We ran PBEsol on Rh on Mo's site at the ⟨100⟩ edge dislocation in Mo (space group Im-3m) (Burgers vector ⟨100⟩, line along ⟨011⟩, glide plane (011), one defect per 8.9 Å of line) and found that its shortest interatomic distance to Rh in the bulk crystal is 2.74 Å and its net charge on the rhodium atom from Löwdin population analysis, in the bulk is 0.17 e.
We ran r2SCAN on an extra Rh atom in amorphous SiOₓ with x = 1.5 (charge -1, mean over cells' lowest sites) (remark: this method missed its lab check; the glass is a bond-switching model) and found that its NN distance around Rh is 2.23 Å.
We ran r2SCAN on interstitial Rh in amorphous GeSe₂ (charge state +1, averaged over the lowest-energy site in each cell) (remark: this method missed its lab check; a learned potential made the glass; the guest binds to a flaw of the glass in some cells) and found that its NN distance around Rh is 2.40 Å.
When interstitial Rh in amorphous Ge₂As₃Se₅ (charge state -1, averaged over the lowest-energy site in each cell) is calculated with r2SCAN (remark: this method missed its lab check; a learned potential made the glass; the guest binds to a flaw of the glass in some cells), the NN distance around Rh is 2.41 Å.